RPA@r²SCAN predicts that Ba2OsO6 (No. 164) has an E_f of -2.08 eV atom⁻¹.
PBEsol predicts that FePtNi2 (No. 123) has an E_f of -0.15 eV atom⁻¹.
HSE06 gives TiMo5AlAg (Pmm2) (remark: doubtful: it includes the strain energy of another functional's geometry) an E_f of 0.10 eV atom⁻¹.
PBEsol predicts that AlGa3GeO8 (No. 8) has an E_f of -2.12 eV atom⁻¹.
PBEsol predicts that Sr2ZrPdO6 (Fm-3m) has an E_f of -2.46 eV atom⁻¹.
HSE06 gives Mg4SnS3Se2 (No. 44) an E_f of -1.22 eV atom⁻¹.
RPA@r²SCAN predicts that CuInSO (No. 12) has an E_f of -0.95 eV atom⁻¹.
SCAN predicts that ScGe2TaO6 (No. 38) (remark: doubtful: it includes the strain energy of another functional's geometry) has an E_f of -2.48 eV atom⁻¹.